Computed values

CuIn (P6/mmm) by linear response in r2SCAN -> electron-phonon coupling constant λ 0.33